First-principles data

| Compound | Space group | System | Method | Remark | Theoretical band gap [eV] | experiment |
|---|---|---|---|---|---|---|
| Sc2AlN3 | I4/mmm | pressure: 3 GPa | DFT (LDA) | doubtful: the gap is so narrow that the bands may be crossed or inverted | 0.14 | - |
| In2O3 | C2/m | - | PBE0 | - | 2.80 | In2O3 (Ia-3): band gap = 2.8 eV (indirect) |
| alpha-ruthenium tetraphosphide | P21/c | - | GLLB-SC | - | 1.08 | band gap = 0.38 eV (r, CdP4 type, powder, 300 to 500 K, thermal gap, twice the resistivity activation energy, resistivity vs temperature) |
| AlB2-type zirconium diboride | - | (10-10)-plane biaxial strain: -1% | DFT-HSE06 | - | 0.00 | - |
| MgSnSe2 | P-3m1 | - | DFT-r2SCAN | - | 0.45 | - |
| ordered RbSbS0.5Te0.5Se | P1 | - | DD-PBE0 | - | 2.26 | - |
| ordered Cd0.75Zn0.25S0.75Te0.25 | Pm | (010)-plane biaxial strain: -0.5% | DFT-HSE06 | - | 1.75 | - |
| SrO3 | Aea2 | - | DD-PBE0 | - | 6.48 | - |
| KNaCu2TeSe | C2/m | - | DD-r2SCANH | - | 1.55 | - |
| Ta2NbV2 | Amm2 | - | HSE12 | doubtful: it relaxed to a cell whose proportions differ from the given one's by over 8% | 0.00 | - |
| WOI4 | I4/m | - | DFT (LDA) | - | 0.00 | - |
| orthorhombic zinc silicon nitride | - | - | DSH | doubtful: differences from other cells or methods may come from unequal k-meshes, smearings or other settings | 5.55 | - |